{"formula": "bare, unpassivated (100) TiN", "case": "surface Ti atom (bonded to 5 N, and to C of the adsorbate; 0.1 Å below the adsorbate-free surface's top heavy atom) beside intact adsorbed MgCp2, θ = 0.86 nm⁻²", "xc": "r2SCAN+rVV10", "remark": "partly dissociated, with a bond stretched by over 18%", "shortest bond length Ti-N [Å]": 2.04, "longest bond length Ti-N [Å]": 2.14, "bond length Ti-C (to the adsorbate) [Å]": 2.73}
{"formula": "β-Si3N4(0001) with 6.0 NH2 and 6.0 NH per nm²", "case": "Ti atom (in Cl3H5HfN3Ti; bonded to 2 N and 3 Cl, and to N of the surface) of the adsorbed product of the step Hf-N-H* + TiCl4 → Hf-N-TiCl3* + HCl (earlier: HfCl4 binds at N-H and loses Cl as HCl, then NH3 replaces the grafted group's Cl with NH2, releasing HCl (three times)), coverage 0.67 per nm²", "xc": "r2SCAN+rVV10", "remark": "the product may have lower forms", "shortest bond length Ti-N [Å]": 1.86, "longest bond length Ti-N [Å]": 2.09, "shortest bond length Ti-Cl [Å]": 2.23, "longest bond length Ti-Cl [Å]": 2.54, "bond length Ti-N (to the surface) [Å]": 2.45, "height above the adsorbate-free surface's top heavy atom [Å]": 2.4}